Calculated properties

Calculations on niobium pentoxide in Pmmn with PBE (remark: doubtful: it includes the strain energy of another functional's geometry) yield an energy relative to the I4/mmm structure of -100.8 meV/atom.